compound & symmetry & method & ΔH_f [eV per atom] \\
\hline
LaPd6Si3 & Cmcm & r2SCAN & -0.76 \\